Simulation summary

compound  space group  system  theory  remark  ΔE_f [eV]
Hf2Pt3Se5Te5  P1  neutral Li interstitial, 30-atom cell, from the pure elements  HSE06+D3(BJ)  doubtful: it includes the strain energy of another functional's geometry  -1.19